Relaxed structures from a DFT study of these cases:
- N on O's site with added H near the interface of amorphous Al2O3 on amorphous In3GaZn2O8
- N on O's site near the interface of amorphous Al2O3 on amorphous In3GaZn2O8

They can include metastable forms and reference structures, such as a clean host or a free molecule. Learned potentials proposed many of the starting structures, and made any amorphous part.

A periodic cell (Al52Ga10HIn30NO157Zn20, charge +5, net moment 1 μB), relaxed in r2SCAN:
271
Lattice="11 0 0 0 11 0 0 0 26.1985" pbc="T T T"
O 0.377 10.06 0.224
O 7.564 9.465 0.288
In 8.256 3.54 0.388
O 5.45 7.096 0.391
In 2.561 3.706 0.599
Zn 3.661 0.321 0.78
Zn 6.983 0.253 0.808
O 9.219 5.223 0.941
Ga 5.704 5.249 0.979
O 6.04 3.229 1.123
In 3.467 7.431 1.13
In 9.444 9.153 1.076
O 1.351 7.73 1.187
O 3.841 5.187 1.406
In 0.098 6.036 1.387
Zn 0.06 2.449 1.611
O 9.198 2.262 1.709
O 3.288 9.653 1.735
O 3.296 2.033 1.909
Zn 1.358 9.751 1.968
O 1.045 3.998 2.276
O 5.83 0.143 2.405
O 9.458 7.518 2.368
O 0.848 0.831 2.574
O 6.52 5.684 2.646
Zn 8.443 5.789 2.634
O 8.841 10.577 2.561
In 5.343 2.15 2.733
O 4.013 7.224 3.19
Zn 4.034 5.118 3.383
Ga 10.303 0.165 3.501
Ga 2.323 1.581 3.473
Zn 8.848 2.773 3.507
O 0.558 6.537 3.623
O 0.203 9.484 3.6
In 4.263 9.487 3.568
O 7.16 1.984 3.955
O 9.399 4.556 3.96
Ga 10.189 7.769 4.067
In 7.218 10.736 4.091
O 4.626 3.463 4.189
Zn 2.317 7.115 4.243
O 6.128 8.97 4.204
O 3.447 0.346 4.291
In 0.583 4.46 4.298
In 6.294 6.904 4.424
O 10.069 1.575 4.655
O 2.607 5.285 4.816
O 1.704 2.574 4.933
O 8.47 7.16 4.917
O 2.922 8.704 5.193
Zn 1.173 9.525 5.29
O 8.772 10.27 5.541
In 6.207 2.879 5.59
O 6.746 4.991 5.578
O 10.788 8.172 5.877
Zn 4.179 0.494 6.049
O 6.219 0.543 5.987
In 8.856 5.102 5.955
In 3.045 3.857 6.153
O 5.189 7.013 6.224
O 0.002 4.834 6.313
In 8.995 1.163 6.4
Zn 1.04 1.559 6.511
O 4.395 2.356 6.649
O 8.08 3.061 6.728
In 8.746 8.462 6.66
O 1.333 10.661 6.801
Zn 0.295 6.599 6.995
In 3.818 8.223 7.071
Zn 5.784 5.5 7.199
O 9.258 6.556 7.559
O 4.165 10.293 7.708
O 10.546 1.533 7.818
O 1.964 2.846 7.795
O 1.735 7.761 7.853
O 7.144 8.905 7.921
O 4.085 4.703 7.993
In 6.27 10.848 8.005
Ga 0.956 9.472 8.108
O 8.091 0.792 8.336
In 3.875 2.622 8.701
In 7.565 2.934 8.77
O 10.18 9.314 8.755
O 6.754 4.98 8.869
O 5.731 1.768 9.061
In 0.348 3.026 9.139
O 4.347 7.66 9.109
Zn 8.576 5.793 9.157
In 9.678 0.282 9.461
O 9.46 4.027 9.529
In 6.469 8.117 9.681
Zn 2.263 7.538 9.798
O 1.735 9.702 9.812
In 3.726 10.321 9.848
In 4.667 5.501 9.863
O 5.818 10.097 10.141
O 3.06 1.293 10.337
Ga 10.13 8.213 10.333
O 8.473 7.375 10.409
O 0.429 6.943 10.457
O 10.853 1.475 10.622
O 1.703 3.888 10.555
O 7.732 2.236 10.845
O 4.507 3.591 10.783
Zn 5.848 2.213 11.042
O 6 6.6 11.123
O 3.072 6.332 11.188
Zn 0.972 10.988 11.214
Ga 2.92 2.821 11.402
N 8.103 0.223 11.497
In 9.066 3.544 11.575
O 10.363 9.587 11.571
In 1.167 5.529 11.789
O 3.746 9.448 11.854
Zn 5.623 10.281 12.119
Zn 7.777 6.753 12.235
In 4.538 7.447 12.328
O 10.773 4.012 12.457
O 8.518 0.32 12.573
O 5.437 1.156 12.744
O 7.98 4.879 12.741
H 4.519 1.484 12.915
O 6.213 8.652 12.862
O 1.587 0.15 13.043
O 3.173 2.657 13.244
Ga 10.088 9.068 13.329
O 8.7 7.885 13.549
In 2.549 9.357 13.567
O 0.727 8.373 13.83
O 0.996 5.616 13.954
O 3.462 7.474 14.011
Ga 1.884 1.589 14.082
O 5.9 3.549 14.223
Al 10.931 4.231 14.175
Al 7.632 4.192 14.341
O 8.098 2.369 14.388
Ga 6.297 1.689 14.486
Zn 4.091 3.981 14.578
In 7.115 8.833 14.687
O 0.752 2.826 14.756
O 9.75 10.094 14.899
Al 0.832 7.033 14.968
O 6.704 10.878 15.01
O 9.533 4.537 15.189
O 7.314 5.608 15.446
In 9.26 1.058 15.516
O 3.082 9.369 15.609
O 4.131 5.649 15.841
Al 3.716 7.586 15.84
O 1.989 0.992 15.868
O 10.294 7.273 15.858
Al 8.974 6.072 16.045
O 5.663 7.67 15.955
O 5.391 1.627 16.181
O 2.021 6.833 16.2
O 3.079 3.41 16.325
Al 9.88 8.979 16.34
Al 5.811 5.837 16.436
Al 2.022 10.383 16.494
Al 1.284 2.573 16.59
O 8.165 8.441 16.59
Al 2.478 5.166 16.711
Al 6.357 0.261 16.863
O 10.519 2.043 16.854
O 0.764 4.327 17.015
O 0.435 9.704 17.02
O 8.168 0.287 17.091
Al 4.615 2.857 17.191
Al 9.922 3.709 17.327
O 5.77 4.191 17.341
O 5.598 9.792 17.424
Al 6.611 8.242 17.515
O 9.018 5.271 17.623
O 8.22 2.971 17.675
O 3.848 7.808 17.848
O 6.7 6.399 17.97
Al 7.372 4.492 18.102
O 2.774 10.512 18.119
Al 4.187 9.434 18.396
Al 8.093 1.411 18.45
O 1.507 2.398 18.528
O 2.645 5.317 18.465
O 6.415 1.001 18.718
O 4.095 2.085 18.661
Al 0.835 9.603 18.798
Al 2.622 1.109 19.126
O 10.38 3.529 19.146
Al 1.172 4.406 19.078
Al 2.844 6.973 19.058
O 1.453 8.041 19.248
O 6.833 8.49 19.271
O 10.197 9.117 19.333
Al 10.947 1.846 19.493
O 0.139 5.8 19.474
O 0.904 0.208 19.582
O 9.372 0.952 19.552
Al 7.267 6.789 19.722
O 7.613 4.684 19.854
Al 9.513 5.056 19.942
Al 5.188 1.526 20.009
O 8.976 6.815 20.04
Al 10.694 7.447 19.973
O 4.525 9.455 20.125
Al 9.458 10.347 20.342
Al 6.319 9.703 20.504
O 3.436 0.81 20.657
O 3.572 6.73 20.658
O 1.913 4.214 20.828
O 6.061 6.307 20.919
O 6.001 2.821 20.987
O 7.985 9.986 21.081
O 5.894 0.364 21.21
O 0.529 1.918 21.205
Al 6.258 4.566 21.309
O 1.936 9.755 21.517
Al 0.929 0.208 21.572
O 9.89 4.639 21.622
Al 2.963 5.407 21.632
Al 3.679 10.204 21.58
O 0.102 7.441 21.691
Al 4.953 7.387 21.818
O 10.364 10.473 21.817
Al 1.401 3.087 22.103
O 6.156 8.725 22.066
O 4.404 4.543 22.232
Al 6.63 1.638 22.294
Al 1.653 8.136 22.422
Al 0.106 5.755 22.548
O 3.587 8.433 22.602
O 8.261 2.283 22.7
O 1.905 6.283 22.749
Al 7.588 9.529 22.738
O 7.237 4.824 22.832
O 2.778 2.41 23.01
Al 8.882 4.096 22.993
O 4.058 10.927 23.249
O 0.662 4.051 23.325
O 1.069 0.445 23.424
Al 4.191 3.328 23.488
Al 10.43 9.97 23.495
O 7.082 0.064 23.56
O 5.109 6.692 23.585
O 8.994 8.862 23.554
O 5.62 2.292 23.665
O 9.808 5.838 23.797
Al 2.716 0.855 23.869
O 0.754 8.813 23.898
Al 6.529 5.792 24.149
Al 8.631 1.538 24.292
Al 4.132 8.04 24.25
Al 5.462 10.874 24.35
Al 9.239 7.324 24.481
O 9.889 0.324 24.614
O 9.394 3.333 24.627
O 7.517 7.107 24.845
O 5.395 9.162 24.846
Al 0.109 3.848 24.969
O 4.026 3.367 25.267
Al 0.596 0.599 25.378
O 2.806 7.988 25.353
O 2.408 0.549 25.539
O 6.468 4.614 25.467
O 7.489 1.8 25.644
Al 5.714 2.598 25.563
Al 1.021 8.393 25.654
O 10.277 7.74 25.833
Al 6.544 8.23 25.838
O 5.219 0.789 25.852
O 0.565 2.338 25.869
O 1.034 4.971 25.959

A periodic cell (Al52Ga10HIn30NO157Zn20, charge +5, net moment 1 μB), relaxed in r2SCAN:
271
Lattice="11 0 0 0 11 0 0 0 26.1985" pbc="T T T"
O 0.397 10.077 0.225
O 7.575 9.475 0.279
In 8.29 3.529 0.411
In 2.574 3.737 0.605
O 5.577 7.14 0.632
Zn 6.991 0.244 0.843
Zn 3.649 0.343 0.806
Ga 5.751 5.245 1.036
O 9.288 5.176 1.04
In 3.526 7.457 1.117
In 9.456 9.169 1.059
O 6.014 3.202 1.173
O 1.391 7.738 1.204
O 3.867 5.213 1.412
In 0.141 6.05 1.394
Zn 0.081 2.491 1.611
O 9.222 2.275 1.766
O 3.298 9.672 1.756
O 3.303 2.057 1.936
Zn 1.364 9.747 1.968
O 1.076 4.031 2.296
O 5.836 0.139 2.449
O 9.484 7.535 2.366
O 0.85 0.839 2.569
O 8.845 10.584 2.56
O 6.575 5.597 2.724
Zn 8.482 5.812 2.676
In 5.328 2.146 2.777
O 4.032 7.234 3.218
Zn 4 5.138 3.369
Ga 10.308 0.183 3.491
Ga 2.319 1.576 3.466
Zn 8.876 2.806 3.546
O 0.211 9.499 3.608
In 4.285 9.516 3.574
O 0.559 6.541 3.685
O 7.178 2.008 3.958
O 9.482 4.558 4.089
Ga 10.195 7.795 4.064
In 7.241 10.742 4.098
O 4.621 3.507 4.228
O 3.489 0.391 4.307
In 0.621 4.461 4.339
Zn 2.332 7.144 4.257
O 6.137 8.985 4.25
In 6.254 6.91 4.393
O 10.104 1.584 4.671
O 2.578 5.304 4.839
O 1.709 2.59 4.909
O 8.459 7.16 4.896
O 2.916 8.749 5.198
Zn 1.156 9.531 5.31
O 8.822 10.288 5.52
In 6.264 2.892 5.598
O 6.735 5.002 5.587
O 10.765 8.182 5.881
O 6.302 0.533 6.006
In 3.19 3.818 6.046
In 8.811 5.152 5.997
Zn 4.267 0.476 6.053
O 5.146 7.019 6.188
In 9.027 1.18 6.402
Zn 1.098 1.54 6.5
O 0.038 4.79 6.598
In 8.697 8.491 6.617
O 4.495 2.329 6.655
O 8.129 3.094 6.731
O 1.252 10.668 6.83
Zn 0.271 6.677 7.035
In 3.826 8.257 7.074
Zn 5.746 5.53 7.177
O 9.233 6.608 7.547
O 2.046 2.874 7.644
O 4.183 10.309 7.719
O 10.586 1.722 7.849
O 1.732 7.777 7.847
O 4.079 4.694 7.944
O 7.113 8.886 7.9
In 6.31 10.852 8.043
Ga 0.974 9.476 8.152
O 8.152 0.803 8.314
In 0.298 3.669 8.472
In 3.873 2.597 8.681
In 7.52 2.951 8.747
O 6.738 4.992 8.819
O 10.214 9.409 8.825
O 5.741 1.738 9.055
Zn 8.491 5.874 9.143
O 4.316 7.662 9.098
In 9.8 0.449 9.414
O 9.457 4.15 9.449
In 6.432 8.129 9.686
In 4.645 5.468 9.813
Zn 2.269 7.531 9.807
O 1.803 9.643 9.834
In 3.786 10.333 9.9
O 5.86 10.093 10.169
O 3.023 1.27 10.27
Ga 10.125 8.222 10.342
O 1.534 3.74 10.394
O 0.4 6.903 10.4
O 8.449 7.421 10.403
H 0.462 2.119 10.666
O 4.466 3.55 10.687
O 7.744 2.317 10.771
O 10.925 1.334 10.903
O 5.959 6.551 11.045
Zn 5.819 2.098 11.068
O 3.03 6.244 11.153
Ga 2.889 2.8 11.334
Zn 1.048 10.75 11.309
N 8.263 0.269 11.368
In 8.989 3.71 11.49
O 10.428 9.531 11.625
In 1.131 5.414 11.697
O 3.769 9.37 11.861
Zn 7.704 6.825 12.226
Zn 5.67 10.251 12.249
In 4.51 7.37 12.292
O 10.737 3.94 12.393
O 8.575 0.345 12.475
O 5.485 1.086 12.639
O 7.877 4.936 12.692
O 6.264 8.496 12.775
O 1.698 0.134 13.071
O 2.903 2.927 13.177
Ga 10.113 9.054 13.374
O 8.752 7.846 13.554
In 2.608 9.332 13.603
O 0.941 5.577 13.901
O 0.752 8.388 13.908
O 3.493 7.434 14.013
Ga 1.89 1.628 14.055
Al 10.891 4.174 14.113
Ga 6.17 1.69 14.245
O 5.83 3.591 14.17
Al 7.575 4.194 14.29
O 7.99 2.345 14.36
Zn 4.019 4.036 14.466
In 7.11 8.672 14.648
O 0.607 2.728 14.75
O 6.596 10.71 14.781
O 9.738 10.109 14.908
O 9.44 4.523 15.011
Al 0.798 6.975 14.951
O 7.281 5.62 15.414
In 9.196 1.081 15.482
O 3.089 9.33 15.637
Al 3.703 7.539 15.847
O 1.966 0.977 15.851
O 4.118 5.626 15.86
O 10.256 7.216 15.86
Al 8.974 5.956 15.99
O 5.656 7.65 15.97
O 5.381 1.57 16.06
O 1.992 6.772 16.18
O 3.047 3.371 16.275
Al 9.873 8.943 16.311
Al 5.807 5.816 16.443
Al 6.272 0.094 16.481
Al 2.01 10.364 16.478
Al 1.208 2.531 16.569
O 8.15 8.508 16.587
Al 2.444 5.099 16.68
O 10.443 1.985 16.894
O 7.952 0.354 16.995
O 0.698 4.266 17.008
O 0.414 9.691 17.007
Al 4.617 2.811 17.086
O 5.77 4.154 17.318
O 5.571 9.79 17.399
Al 9.853 3.584 17.479
Al 6.63 8.248 17.52
O 8.958 5.145 17.564
O 3.809 7.797 17.826
O 8.132 2.874 17.909
O 6.691 6.403 17.984
O 2.79 10.507 18.095
Al 7.325 4.446 18.166
O 2.598 5.274 18.426
Al 4.174 9.412 18.385
Al 7.977 1.242 18.516
O 1.513 2.366 18.509
O 4.212 1.996 18.586
Al 0.768 9.602 18.78
Al 2.734 6.949 18.95
Al 2.65 1.094 19.062
Al 1.148 4.383 19.091
O 6.489 0.594 19.21
O 10.389 3.488 19.225
O 1.385 8.038 19.193
O 6.875 8.543 19.273
O 10.152 9.106 19.353
O 9.408 0.875 19.482
Al 10.966 1.789 19.516
O 0.101 5.779 19.464
O 0.934 0.173 19.592
Al 7.26 6.814 19.738
O 7.58 4.737 19.904
Al 9.489 5.055 20.011
Al 10.687 7.44 19.977
Al 5.148 1.526 20.098
O 8.97 6.816 20.065
O 4.546 9.372 20.153
Al 6.404 9.963 20.367
Al 9.485 10.347 20.389
O 3.479 6.77 20.53
O 3.417 0.879 20.624
O 1.924 4.239 20.829
O 5.973 6.374 20.88
O 6.002 2.816 21.02
O 0.578 1.9 21.215
O 7.984 10.208 21.156
Al 4.862 7.724 21.329
Al 6.181 4.625 21.357
O 5.628 0.334 21.46
Al 1.004 0.198 21.611
Al 2.99 5.466 21.607
O 2.087 9.804 21.588
Al 3.834 10.381 21.635
O 9.877 4.644 21.674
O 0.156 7.443 21.679
O 10.45 10.428 21.823
O 6.188 8.769 21.974
Al 1.444 3.093 22.105
O 4.414 4.57 22.188
Al 6.564 1.647 22.38
Al 1.717 8.156 22.426
Al 0.146 5.758 22.58
O 3.671 8.322 22.585
O 8.23 2.247 22.718
Al 7.547 9.55 22.739
O 7.231 4.841 22.849
O 1.939 6.291 22.761
O 2.834 2.449 23.027
Al 8.838 4.032 22.983
O 0.692 4.048 23.326
O 4.015 10.91 23.391
O 1.091 0.495 23.467
Al 4.205 3.432 23.535
O 8.977 8.857 23.529
Al 10.426 9.946 23.505
O 7.056 0.07 23.636
O 5.635 2.396 23.725
Al 2.723 0.926 23.946
O 9.905 5.857 23.863
O 0.775 8.819 23.895
O 5.034 6.429 24.034
Al 6.577 5.748 24.247
Al 4.172 7.896 24.225
Al 8.592 1.492 24.314
Al 5.447 10.786 24.432
Al 9.272 7.336 24.488
O 9.878 0.302 24.612
O 9.367 3.342 24.617
O 5.423 9.069 24.838
O 7.576 7.077 24.901
Al 0.081 3.897 24.956
O 4.042 3.394 25.315
Al 0.575 0.634 25.38
O 2.84 8.026 25.357
O 2.381 0.665 25.614
Al 5.72 2.59 25.614
O 6.6 4.579 25.579
O 7.501 1.778 25.701
Al 1.059 8.409 25.654
O 10.306 7.768 25.843
O 5.222 0.769 25.889
O 0.489 2.373 25.869
Al 6.574 8.191 25.868
O 1.049 4.983 25.96

A periodic cell (Al52Ga10HIn30NO157Zn20, charge +4, net moment 2 μB), relaxed in r2SCAN:
271
Lattice="11 0 0 0 11 0 0 0 26.1985" pbc="T T T"
O 0.412 10.119 0.216
O 7.57 9.475 0.28
In 8.279 3.539 0.398
In 2.551 3.741 0.589
O 5.569 7.131 0.6
Zn 3.628 0.374 0.816
Zn 6.985 0.243 0.868
Ga 5.736 5.243 1.035
O 9.306 5.189 0.995
In 3.523 7.469 1.114
In 9.452 9.191 1.082
O 5.997 3.207 1.169
O 1.392 7.765 1.204
O 3.854 5.216 1.403
In 0.158 6.064 1.422
Zn 0.057 2.529 1.603
O 3.296 9.692 1.745
O 9.198 2.306 1.77
O 3.284 2.086 1.94
Zn 1.362 9.78 1.97
O 1.065 4.05 2.308
O 9.474 7.538 2.371
O 5.819 0.158 2.455
O 8.829 10.614 2.549
O 0.831 0.869 2.558
Zn 8.49 5.806 2.647
O 6.583 5.61 2.705
In 5.309 2.164 2.788
O 4.021 7.245 3.2
Zn 3.986 5.156 3.366
Ga 10.295 0.202 3.491
Ga 2.289 1.608 3.473
Zn 8.857 2.831 3.557
O 0.195 9.518 3.595
In 4.289 9.536 3.567
O 0.557 6.557 3.678
O 7.161 2.029 3.944
O 9.477 4.588 4.078
Ga 10.181 7.8 4.072
In 7.232 10.765 4.12
O 4.622 3.537 4.232
O 6.151 8.983 4.195
O 3.461 0.41 4.284
Zn 2.332 7.165 4.259
In 0.615 4.475 4.362
In 6.273 6.916 4.393
O 10.096 1.617 4.648
O 2.571 5.324 4.838
O 1.704 2.61 4.934
O 8.456 7.184 4.913
O 2.924 8.774 5.181
Zn 1.155 9.534 5.301
O 8.833 10.314 5.513
In 6.274 2.888 5.608
O 6.744 5.009 5.589
O 10.769 8.19 5.87
Zn 4.214 0.493 6.041
O 6.229 0.515 5.95
In 8.819 5.173 6.004
In 3.202 3.854 6.056
O 5.114 7.018 6.155
In 9.158 1.183 6.443
Zn 1.136 1.568 6.581
O 4.489 2.344 6.649
O 0.038 4.808 6.601
In 8.722 8.525 6.642
O 8.169 3.094 6.693
O 1.224 10.692 6.8
Zn 0.274 6.699 7.069
In 3.825 8.274 7.076
Zn 5.762 5.569 7.179
O 9.242 6.631 7.551
O 2.063 2.922 7.659
O 4.167 10.329 7.703
O 1.731 7.837 7.817
O 4.101 4.716 7.944
O 7.095 8.88 7.882
O 10.6 1.718 7.963
In 6.293 10.854 7.991
O 8.133 0.784 8.221
Ga 0.942 9.541 8.165
In 0.308 3.677 8.511
In 3.9 2.624 8.689
In 7.558 2.98 8.705
O 6.767 5.012 8.8
O 10.201 9.447 8.847
O 5.775 1.761 9.008
O 4.343 7.668 9.088
Zn 8.526 5.888 9.163
O 9.479 4.179 9.463
In 9.553 0.484 9.624
In 6.483 8.167 9.717
In 4.673 5.485 9.82
Zn 2.279 7.545 9.771
O 1.84 9.658 9.802
In 3.798 10.347 9.91
O 5.853 10.125 10.146
O 3.052 1.293 10.26
O 0.405 6.831 10.257
Ga 10.169 8.217 10.322
O 1.587 3.747 10.405
O 8.485 7.416 10.421
H 0.44 2.074 10.697
O 7.884 2.205 10.652
O 4.537 3.55 10.683
O 10.908 1.304 10.974
Zn 5.939 2.03 11
O 5.981 6.572 11.049
O 3.039 6.269 11.142
N 8.392 10.447 11.233
Ga 2.953 2.814 11.341
Zn 1.081 10.755 11.289
In 9 3.632 11.494
In 1.126 5.43 11.655
O 10.767 9.308 11.678
O 3.781 9.389 11.876
Zn 7.739 6.806 12.236
Zn 5.757 10.256 12.241
In 4.511 7.398 12.286
O 10.748 3.948 12.38
O 8.541 10.609 12.451
O 5.527 1.099 12.596
O 7.888 4.897 12.673
O 6.272 8.482 12.788
O 1.749 0.178 13.055
O 2.944 2.949 13.185
Ga 10.068 9.115 13.359
O 8.786 7.803 13.592
In 2.573 9.335 13.593
O 0.89 5.654 13.864
O 3.469 7.434 14.002
Ga 1.908 1.656 14.056
Al 10.896 4.211 14.092
O 0.711 8.511 14.099
Ga 6.177 1.686 14.217
O 5.842 3.586 14.184
O 7.999 2.335 14.332
Al 7.585 4.184 14.281
Zn 4.035 4.054 14.458
In 7.147 8.693 14.636
O 0.669 2.805 14.758
O 6.566 10.714 14.776
O 9.693 10.111 14.948
O 9.445 4.517 15.012
Al 0.777 7.006 14.976
O 7.28 5.604 15.417
In 9.162 1.065 15.474
O 3.103 9.337 15.64
Al 3.701 7.545 15.828
O 1.94 0.976 15.854
O 4.121 5.622 15.851
O 10.25 7.19 15.923
Al 8.97 5.943 15.993
O 5.657 7.649 15.968
O 5.362 1.575 16.05
O 1.994 6.76 16.182
O 3.04 3.373 16.296
Al 9.877 8.929 16.31
Al 5.808 5.817 16.437
Al 6.24 0.096 16.468
Al 1.992 10.354 16.464
Al 1.199 2.538 16.565
O 8.145 8.515 16.596
Al 2.453 5.098 16.686
O 10.427 1.994 16.864
O 7.913 0.362 16.997
O 0.406 9.685 17.026
Al 4.608 2.807 17.087
O 0.693 4.266 17.056
O 5.756 4.153 17.33
O 5.557 9.796 17.405
Al 9.838 3.573 17.485
Al 6.621 8.252 17.51
O 8.944 5.131 17.571
O 3.806 7.792 17.828
O 8.117 2.864 17.922
O 6.688 6.399 17.986
O 2.765 10.493 18.099
Al 7.315 4.439 18.169
O 2.599 5.273 18.435
Al 4.16 9.409 18.383
Al 7.959 1.232 18.52
O 1.493 2.35 18.517
O 4.2 1.98 18.586
Al 0.768 9.596 18.788
Al 2.733 6.948 18.95
Al 2.635 1.081 19.062
Al 1.135 4.38 19.074
O 6.481 0.583 19.235
O 10.368 3.48 19.241
O 1.379 8.027 19.206
O 6.869 8.543 19.27
O 10.152 9.1 19.376
O 9.399 0.866 19.479
Al 10.956 1.784 19.526
O 0.09 5.768 19.486
O 0.92 0.166 19.613
Al 7.252 6.816 19.73
O 7.571 4.719 19.913
Al 9.478 5.05 20.024
Al 10.68 7.433 19.988
Al 5.128 1.508 20.1
O 8.959 6.81 20.069
O 4.538 9.362 20.154
Al 6.396 9.953 20.369
Al 9.48 10.345 20.398
O 3.48 6.768 20.531
O 3.401 0.86 20.626
O 1.918 4.234 20.823
O 5.969 6.366 20.873
O 5.982 2.799 21.022
O 0.56 1.901 21.229
O 7.975 10.208 21.163
Al 6.166 4.616 21.343
Al 4.862 7.716 21.33
O 5.603 0.312 21.473
Al 0.993 0.198 21.617
Al 2.985 5.461 21.596
O 2.067 9.797 21.595
O 9.84 4.666 21.711
O 0.142 7.432 21.694
Al 3.818 10.356 21.65
O 10.436 10.435 21.839
O 6.196 8.753 21.971
Al 1.444 3.093 22.104
O 4.408 4.563 22.178
Al 6.533 1.619 22.375
Al 1.707 8.155 22.432
Al 0.158 5.757 22.598
O 3.676 8.345 22.579
O 8.211 2.191 22.687
Al 7.547 9.538 22.745
O 7.217 4.815 22.839
O 1.954 6.3 22.754
Al 8.78 3.935 22.927
O 2.837 2.442 23.012
O 0.706 4.057 23.319
O 3.997 10.905 23.411
O 1.084 0.493 23.477
Al 4.202 3.428 23.528
O 8.982 8.853 23.537
Al 10.429 9.955 23.523
O 7.047 0.06 23.643
O 5.63 2.386 23.723
O 0.772 8.818 23.901
Al 2.713 0.938 23.954
O 10.044 5.876 23.98
O 5.049 6.442 23.991
Al 6.58 5.743 24.236
Al 4.176 7.9 24.219
Al 8.561 1.471 24.313
Al 5.437 10.783 24.445
Al 9.3 7.342 24.516
O 9.866 0.314 24.616
O 9.325 3.355 24.572
O 5.434 9.063 24.829
Al 0.017 4.022 24.934
O 7.593 7.065 24.89
O 4.037 3.405 25.304
O 2.845 8.042 25.35
Al 0.554 0.696 25.388
O 2.363 0.761 25.629
Al 5.706 2.59 25.617
O 6.588 4.578 25.57
O 7.487 1.778 25.703
Al 1.06 8.438 25.665
O 5.207 0.771 25.893
O 0.428 2.444 25.85
O 10.299 7.825 25.871
Al 6.585 8.184 25.86
O 1.061 5.025 25.967
